Formula, System, Theory, Remark, Result
free pair of neutral argon and rhenium atoms, "lowest electronic state found, relative to the separate atoms", scalar-relativistic PBE0, not checked against measurements, pair interaction energy at an interatomic distance of 0.7 Å 597.0 eV; pair interaction energy at an interatomic distance of 0.8 Å 362.6 eV; pair interaction energy at an interatomic distance of 0.9 Å 224.2 eV
free pair of neutral palladium and thallium atoms, "lowest electronic state found, relative to the separate atoms", scalar-relativistic CCSD(T), "not checked against measurements; lacks spin-orbit coupling, which matters here", pair interaction energy at an interatomic distance of 1.1 Å 201.0 eV; pair interaction energy at an interatomic distance of 1.2 Å 131.3 eV; pair interaction energy at an interatomic distance of 1.3 Å 86.41 eV; pair interaction energy at an interatomic distance of 1.4 Å 56.27 eV; pair interaction energy at an interatomic distance of 1.5 Å 35.68 eV; pair interaction energy at an interatomic distance of 1.6 Å 22.15 eV
an isolated pair of neutral Kr and Bi atoms, "lowest electronic state found, relative to the separate atoms", scalar-relativistic Hartree-Fock, "not checked against measurements; lacks spin-orbit coupling, which matters here", pair interaction energy at an interatomic distance of 1.8 Å 16.96 eV; pair interaction energy at an interatomic distance of 2 Å 9.353 eV; pair interaction energy at an interatomic distance of 2.2 Å 5.571 eV; pair interaction energy at an interatomic distance of 2.4 Å 3.699 eV; pair interaction energy at an interatomic distance of 2.6 Å 2.432 eV; pair interaction energy at an interatomic distance of 2.8 Å 1.466 eV
free pair of neutral chlorine and iridium atoms, "lowest electronic state found, relative to the separate atoms", scalar-relativistic ωB97M-V, "not checked against measurements; lacks spin-orbit coupling, which matters here", pair interaction energy at an interatomic distance of 1.6 Å 3.728 eV; pair interaction energy at an interatomic distance of 1.8 Å -1.392 eV; pair interaction energy at an interatomic distance of 2 Å -3.147 eV
free pair of neutral beryllium and nitrogen atoms, "lowest electronic state found, relative to the separate atoms", scalar-relativistic r2SCAN, not checked against measurements, pair interaction energy at an interatomic distance of 0.25 Å 469.8 eV; pair interaction energy at an interatomic distance of 0.3 Å 311.4 eV; pair interaction energy at an interatomic distance of 0.35 Å 214.7 eV; pair interaction energy at an interatomic distance of 0.4 Å 153.6 eV; pair interaction energy at an interatomic distance of 0.45 Å 113.8 eV; pair interaction energy at an interatomic distance of 0.5 Å 86.93 eV
free pair of neutral technetium and lead atoms, "lowest electronic state found, relative to the separate atoms", scalar-relativistic LDA, not checked against measurements, pair interaction energy at an interatomic distance of 0.9 Å 460.0 eV; pair interaction energy at an interatomic distance of 1 Å 289.8 eV
free pair of neutral silicon and rubidium atoms, "lowest electronic state found, relative to the separate atoms", scalar-relativistic LDA, not checked against measurements, pair interaction energy at an interatomic distance of 1.1 Å 75.02 eV; pair interaction energy at an interatomic distance of 1.2 Å 50.77 eV; pair interaction energy at an interatomic distance of 1.3 Å 34.19 eV; pair interaction energy at an interatomic distance of 1.4 Å 23.02 eV; pair interaction energy at an interatomic distance of 1.5 Å 15.53 eV; pair interaction energy at an interatomic distance of 1.6 Å 10.50 eV
free pair of neutral fluorine and potassium atoms, "lowest electronic state found, relative to the separate atoms", scalar-relativistic MP2, not checked against measurements, pair interaction energy at an interatomic distance of 0.4 Å 814.0 eV; pair interaction energy at an interatomic distance of 0.45 Å 615.5 eV; pair interaction energy at an interatomic distance of 0.5 Å 465.9 eV; pair interaction energy at an interatomic distance of 0.6 Å 258.6 eV; pair interaction energy at an interatomic distance of 0.7 Å 144.8 eV; pair interaction energy at an interatomic distance of 0.8 Å 83.81 eV
free pair of neutral phosphorus and lutetium atoms, "lowest electronic state found, relative to the separate atoms", scalar-relativistic MP2, not checked against measurements, pair interaction energy at an interatomic distance of 1.8 Å 0.681 eV; pair interaction energy at an interatomic distance of 2 Å -2.212 eV; pair interaction energy at an interatomic distance of 2.2 Å -3.157 eV
free pair of neutral silicon and tungsten atoms, "lowest electronic state found, relative to the separate atoms", scalar-relativistic LDA, "not checked against measurements; lacks spin-orbit coupling, which matters here", pair interaction energy at an interatomic distance of 1.5 Å 9.121 eV; pair interaction energy at an interatomic distance of 1.6 Å 4.145 eV; pair interaction energy at an interatomic distance of 1.8 Å -1.294 eV; pair interaction energy at an interatomic distance of 2 Å -3.621 eV; pair interaction energy at an interatomic distance of 2.2 Å -4.120 eV
free pair of neutral cesium and gold atoms, "lowest electronic state found, relative to the separate atoms", scalar-relativistic LDA, not checked against measurements, pair interaction energy at an interatomic distance of 0.9 Å 559.0 eV; pair interaction energy at an interatomic distance of 1 Å 350.7 eV; pair interaction energy at an interatomic distance of 1.1 Å 221.6 eV; pair interaction energy at an interatomic distance of 1.2 Å 141.3 eV; pair interaction energy at an interatomic distance of 1.3 Å 90.85 eV; pair interaction energy at an interatomic distance of 1.4 Å 58.63 eV
free pair of neutral iron and indium atoms, "lowest electronic state found, relative to the separate atoms", scalar-relativistic ωB97M-V, not checked against measurements, pair interaction energy at an interatomic distance of 1.3 Å 43.44 eV; pair interaction energy at an interatomic distance of 1.4 Å 28.34 eV; pair interaction energy at an interatomic distance of 1.5 Å 18.59 eV; pair interaction energy at an interatomic distance of 1.6 Å 12.10 eV; pair interaction energy at an interatomic distance of 1.8 Å 4.763 eV; pair interaction energy at an interatomic distance of 2 Å 1.331 eV